{"compound": "CoPt7Si8", "space_group": "Pm, #6", "method": "PET-OMat-S (machine-learned potential)", "polycrystalline shear modulus in the Voigt-Reuss-Hill approximation [GPa]": 62.37, "Hill-averaged Young's modulus [GPa]": 167.4, "Voigt-Reuss-Hill Poisson ratio ν_VRH": 0.342, "polycrystalline longitudinal elastic wave velocity vl [km/s]": 4.750, "transverse sound velocity vt of the polycrystalline aggregate [km/s]": 2.326, "θD from the mean sound velocity [K]": 316.5}